Calculated properties

[harmonic transition-state theory on rev-vdW-DF2] reaction AlCpI2* → AlCpI* + I* on Al-terminated θ-CuAl2(001) (remark: this method missed its lab check on barriers): log10 kb (s⁻¹ per site, unit coverages) at 300 °C = 11.8, log10 of the reactive sticking probability at 300 °C = 0.0
[hybrid DFT (HSE06)] h-boron nitride (space group P63/mmc), carbon on the boron site (C_B) (remark: this method missed its lab check on levels): ZPL position for hole capture by a center of charge 0 = 3.51 eV, relaxation energy for hole capture in charge state 0 = 0.43 eV, mean phonon energy ħω for hole capture at q = 0 = 168 meV, lower limit on the Huang–Rhys factor for hole capture by a center of charge 0 = 2.6, classical NMP hole-capture barrier (initial charge state 0) = 5.48 eV, photoluminescence peak energy for radiative recombination of a valence-band hole with the defect in charge state 0 = 3.08 eV
[DFT-PBEsol] InGaZnO4 (space group P2/m), As migration by the interstitial mechanism, with its cations ordered, path: the lowest for long-range travel along one line, charge +3 (remark: a rival form or path lies close; not checked against measurements): ΔP_min, lowest principal value of the transition-state elastic dipole tensor less the orientational average of the ground-state one (P > 0 for expansion) = -5.1 eV, middle eigenvalue of ΔP = P_saddle − ⟨P_ground state⟩, with ⟨ ⟩ the average over orientations (positive for lattice expansion) = 1.6 eV, maximum eigenvalue of the elastic dipole difference P_saddle − ⟨Pgs⟩, with ⟨ ⟩ the average over orientations (positive = expansive) = 6.6 eV
[r²SCAN+rVV10 on rev-vdW-DF2 geometries] alpha-phase Al2O3 with a clean exposed (0001) plane, ordered monolayer of the sulfonic acid C10H5F17O3S (R-SO3H → RSO3* + H*, R = 1H,1H,2H,2H-perfluorodecyl, H* on a surface anion), surface density 3.41 molecules per nm², 2 in each cell (remark: this kind of calculation missed its lab check; such changes were mostly too negative): coating-induced work function change Δφ from the vacuum level shift under flat-band conditions = 1.01 eV
[r²SCAN+rVV10] bare Cu(111) surface, reaction HfCl4 → HfCl3* + Cl* at a full inhibitor layer of 1,2,4-triazole (bound by triazole → C2H2N3* + ½ H2; 5.4 per nm²), less one molecule per cell,, surface cell area 1.48 nm² (remark: not checked against measurements; the inhibitors move aside, over an unknown barrier): saddle-point energy relative to the isolated reactants = -1.69 eV, barrier height measured from the adsorbed state = 0.23 eV, inhibitor-induced shift in transition-state energy (inhibited minus uninhibited surface, each at its best site) = -0.58 eV, reaction energy to the adsorbed products, relative to the separated reactants = -1.76 eV
[CCSD(T)//PBE0-D3(BJ)] gas-phase reaction SF → S + F (remark: not checked against measurements): bond strength as the dissociation enthalpy at T = 298 K = 339.5 kJ/mol
[RPBE + Boltzmann transport with electron-phonon scattering] LiPdH (space group P4/mmm) (remark: the same calculation in r2SCAN missed its lab check; the phonons aren't converged): ρph along the a axis at 295 K = 17.3 μΩ-cm, phonon-limited electrical resistivity along c at 295 K = 10.4 μΩ-cm, phonon-limited ρ (295 K, from direction-averaged σ) = 14.2 μΩ-cm, electron mean free path at 295 K, ρλ/ρph = 10.9 nm
[HSE06 on r²SCAN geometries] Si (space group Fd-3m), Ga on Si's site at the 90° Shockley partial, Burgers vector 1/6⟨112⟩, line along ⟨110⟩, glide plane (111), core structure: glide set, with the single-period reconstruction, one defect per 15.4 Å of line (remark: the same calculation in r2SCAN missed its lab check): dislocation binding energy for a Fermi level 0.1 eV above the valence band maximum, positive if attractive = 0.47 eV, dislocation binding energy for a Fermi level 0.98 eV above the valence band maximum, positive if attractive = 0.39 eV
[LAK ΔSCF on r²SCAN geometries] amorphous indium gallium zinc oxide with an atomic ratio of In:Ga:Zn = 1:4:1, Ga atom (neighbours O at 1.80, 1.82, 1.83 and 1.94 Å; nearest metal Ga at 3.13 Å; 2.49 Å from the defect) at interstitial H (charge +1; as a hydroxyl; nearest metals Ga at 2.5 Å, Zn at 2.5 Å, In at 3.0 Å, Ga at 3.4 Å and In at 3.4 Å) (remark: not checked against measurements; a learned potential made the glass; without the cell's charged background, about 0.2 eV higher per unit of positive charge): XPS chemical shift ΔEb of the Ga 2p level relative to its mean in the defect-free film = -0.11 eV
[r²SCAN+rVV10] zinc blende GaN with Ca on 16.7% of the cation sites and Ta on 8.33% of the cation sites, stress-free, one quasi-random Ga36Ca8Ta4N48 cell: mean Bader net atomic charge on gallium = 1.62 e, mean Bader net atomic charge on tantalum = 2.46 e, mean Bader net atomic charge on calcium = 1.44 e, mean Bader net atomic charge on nitrogen = -1.66 e
[r²SCAN-D4//ωB97X-D3(BJ)] the gas-phase dissociative electron attachment e⁻ + In(allyl)3 → In(allyl)2⁻ + allyl (remark: not checked against measurements): 0 K thermochemical threshold energy = -0.30 eV
[HISS] monoclinic gallium oxide, tellurium on the oxygen site (Te_O), O site, CN = 3 (Ga), d_avg = 1.91 Å, M = 1 μB (q = +3), 0 μB (q = +2) (remark: one charge is never the lowest (negative U); the host also self-traps holes; such barriers missed their lab check, and real ones can be far lower): classical barrier to hole trapping by the defect in charge state +2, from configuration-coordinate curves = 0.17 eV, hole capture barrier from Marcus theory (initial charge state +2) = 0.10 eV
[ωB97M-V//ωB97X-D3(BJ)] gas-phase ion-pair formation e⁻ + Hf(iPr)Cl3 → Hf(iPr)Cl2⁺ (rearranged) + Cl⁻ + e⁻ (remark: not checked against measurements): 0 K thermochemical threshold energy = 8.43 eV
[LAK on r²SCAN geometries] amorphous indium gallium zinc oxide with an atomic ratio of In:Ga:Zn = 4:1:1, O atom (bonded to 2 In and 1 Ga; 3.70 Å from the defect) at an O vacancy holding one H (charge -1; as H on metal; the missing O was bonded to 4 In; nearest metals In at 1.8 Å, In at 2.0 Å, In at 2.6 Å, In at 2.8 Å and In at 3.4 Å) (remark: such values missed their lab check; a learned potential made the glass; it may ionize in a larger cell; metals trap two of the electrons, and in HSE06 such forms are almost never as stable as charge +1): ¹⁷O NMR quadrupolar coupling parameter C_Q = 4.72 MHz
[rev-vdW-DF2] CCF2 adsorbed on Ir(111): q_ads (Bader) = -0.47 e, adsorption-induced work function change at a coverage of one adsorbate per 1.03 nm² = 0.10 eV, harmonic ν_max of the adsorbate = 1304 cm⁻¹
[DFT (r2SCAN)] IrO2 (space group P42/mnm), F trapped at a vacancy of Ir, F next to 2 Ir and 1 O, host O displaced off the lattice sites (remark: rough, from a coarse k-mesh): V_rel = 1.3 Å^3
[ωB97X-D3(BJ)] gas-phase IrH(CO)3 + NH3 → IrH2(NH2)(CO)3 oxidative addition transition state, along the singlet reaction coordinate: distance between the N and H atoms of the bond being broken = 1.45 Å, Mayer bond order of the breaking N–H bond = 0.31, d(Ir–N) of the forming bond = 2.16 Å, forming-bond Ir-N Mayer BO = 0.58, d(Ir–H) of the forming bond = 1.66 Å, forming-bond Ir-H Mayer BO = 0.56
[r²SCAN ΔSCF on r²SCAN+rVV10 geometries] bare C54-TiSi2(001), C atom (bonded to 3 H and Si; one of 2 alike) of intact adsorbed SiMe2(NMe2)2, coverage 0.64 per nm² (remark: its lab check passed, but had no case like this; the thin slab distorts; the surface is metastable, as it has a lower form; the hole is probably overscreened in this small cell): carbon 1s electron binding energy below the Fermi level after calibration against a single experimental peak = 285.15 eV
[RPBE//rev-vdW-DF2] surface reaction SiHN(C(CH3)(NCH(CH3)2))(CH(CH3)2)(ads) → iPr-AMD(ads) + SiH(ads) on δ-Ni2Si(100) with Ni termination (lattice parameters b < a < c), iPr-amd: N,N'-diisopropylacetamidinate: energy barrier for the surface reaction from the adsorbed initial state = 1.07 eV
[HSE06 on r²SCAN geometries] amorphous indium gallium zinc oxide with an atomic ratio of In:Ga:Zn = 2:1:1, Ga atom (bonded to 4 O; to 5 O without the defect; 2.47 Å from the defect) at interstitial H (charge +1; as a hydroxyl; nearest metals Zn at 2.4 Å, Ga at 2.5 Å, In at 2.7 Å, Zn at 2.8 Å and Ga at 3.1 Å) (remark: such values missed their lab check; a learned potential made the glass; the sign means little, as η is near 1): nuclear quadrupole coupling constant C_Q of ⁷¹Ga = 18.7 MHz
[DFT-PBEsol] zinc-blende InAs (space group F-43m), interstitial Cu, charge +1: separation between the copper atom and each of its 3 nearest arsenic atoms = 2.48 Å, separation between the copper atom and each of its 3 nearest indium atoms = 2.78 Å
[optB88-vdW//rev-vdW-DF2] the reaction HCO* → CH* + O* on Mo(110) precovered with 10.7 O per nm², 1.12 nm² cell (remark: the same calculation in rev-vdW-DF2 missed its lab check on clean surfaces' barriers; the layer has a lower arrangement that the search missed; the barrier may be far too high, as the path may not begin at the reactant's lowest pose): energy barrier for the surface reaction from the adsorbed initial state = 1.26 eV, reverse activation barrier from the separately adsorbed products = 2.60 eV, ETS(covered) − ETS(clean), both relative to the gas phase = 1.49 eV
[DFT (r2SCAN)] noncentrosymmetric orthorhombic Pca2₁ polymorph of ZrO2, (111) thin film under +1% biaxial strain (remark: not checked against measurements): a-axis length = 5.312 Å, unit-cell parameter b = 5.091 Å, c-axis lattice parameter = 5.113 Å
[r²SCAN+rVV10] antipolar orthorhombic (Pbca) ZrO2 co-doped with 12.5 cat.% La and 12.5 cat.% Nb, fully relaxed, single Zr24La4Nb4O64 SQS (remark: not checked against measurements): minimum pseudocubic lattice parameter = 5.096 Å, intermediate pseudocubic lattice parameter = 5.145 Å, longest edge of the pseudocubic cell = 5.296 Å
[HISS] one added water molecule (whole or as two hydroxyls) in amorphous In-Ga oxide (In:Ga = 1:1) (remark: a learned potential made the glass; not checked against measurements, and a related check on crystals missed): standard deviation over sites beside voids of the energy as two hydroxyls less that as the whole molecule = 0.27 eV
[ωB97M-V/SMD//B3LYP-D4] H3PO4-induced Ga–O cleavage of Ga(OH)2(H2O)–OSn(OH)3 in the aqueous phase (cluster representing an oxide of In, Ga, Zn or Sn, such as IGZO or ITO), 3 extra explicit H2O, [etchant] = 1 M, incoming ligand coordinates to the metal first (remark: this method missed its lab check; includes the metal's uptake of water; the metal may hold too few waters; forms with a further bridge, which can be much lower, were left out): G_rel of the reactant complex (RC) at 25 °C, with the infinitely separated reactants set to zero = -70.0 kJ/mol, ΔG‡(TS1) vs. separated reactants (Ga–O formation + H transfer, 25 °C) = -67.5 kJ/mol, intermediate free energy referenced to the free reactants (bond not yet broken, entering group other than water bonded to the metal, 25 °C) = -92.5 kJ/mol, G(product complex) − G(separated reactants) at 25 °C = -67.1 kJ/mol
[LAK + Boltzmann transport with a constant mean free path] gamma-molybdenum monocarbide, DFT-r2SCAN optimised crystal structure (remark: the same calculation in r2SCAN missed its lab check): apparent carrier conc. n_Hall at 295 K (from magnitude of avg. RH) = 1.25 ×10²² cm⁻³, μH/λ at 295 K (mean free path λ in nm) = 2.75 cm²/(V s)
[rev-vdW-DF2] the reaction Al(CH3)2F* → Al(CH3)2* + F* on Al/Co-terminated CoAl(110) (remark: this method missed its lab check): energy barrier for the surface reaction from the adsorbed initial state = 0.50 eV, ETS − E(gas-phase reactant) = -0.75 eV
[optB88-vdW//rev-vdW-DF2] SiF2I2 adsorbed on CsCl-type RuSi(110) with Ru/Si termination (remark: the same calculation in rev-vdW-DF2 missed its lab check; an adsorbed state has a lower form, perhaps behind a barrier): ΔE_ads (negative for stable adsorption) = -0.86 eV, E_f (vs. HF(g), SiH4(g), HI(g), H2(g)) = -4.76 eV
[r²SCAN ΔSCF] B1 magnesium oxide, oxygen self-interstitial (O_i), charge -2, atom: Mg with 7 O at 1.83 to 2.43 Å, 1.8 Å from the defect (remark: such values missed their lab check, which had only other elements; the frozen core may make Mg's shifts 10 to 20% too large): Mg 2p BE shift vs. pristine crystal = -1.57 eV, initial-state Mg 2p binding-energy shift with respect to the pristine crystal = -1.56 eV, final-state contribution to the Mg 2p core-level shift relative to the perfect crystal = -0.01 eV
[RPBE-D3//r²SCAN+rVV10] NH adsorbed on hydroxylated monoclinic HfO2(-111), with 2.3 terminal OH and 2.3 bridging OH per nm², coverage 0.76 per nm², intact (remark: not checked against measurements): binding energy to the surface (negative if bound) = -1.86 eV
[RPBE ΔSCF on r²SCAN+rVV10 geometries] O-precovered Ru(0001) (0.25 ML, hcp sites, 2×2), O atom (in Cl3MoO; bonded to Mo) of reacted MoOCl4 (split into Cl3MoO (on O and Ru) and Cl (on Ru)), adsorbate coverage of 0.99 per nm² (remark: not checked against measurements; other products may be lower): O 1s binding energy plus the adsorbate-free surface's work function minus the 1s binding energy of O bonded to Mo in gaseous MoOCl4 = -3.77 eV